First-principles data

Compound	Symmetry	Theory	Result
Ga3Au2Ba	C2/m	r2SCAN	nearest neighbours (Ga–Ga) 2.58 Å; nearest neighbours (Au–Ga) 2.60 Å; nearest neighbours (Ba–Ga) 3.37 Å
Sr3PtAg	Cmmm	r2SCAN	nearest neighbours (Sr–Pt) 2.96 Å; nearest neighbours (Sr–Ag) 3.28 Å
ReSc2B6	Pbam	r2SCAN	nearest neighbours (B–B) 1.73 Å; nearest neighbours (Re–B) 2.29 Å; nearest neighbours (Sc–B) 2.49 Å
C12H16BN6NaS3	P-1	r2SCAN+rVV10	nearest neighbours (C–H) 1.08 Å; nearest neighbours (B–H) 1.20 Å; nearest neighbours (C–N) 1.36 Å; nearest neighbours (C–S) 1.69 Å; nearest neighbours (Na–H) 2.76 Å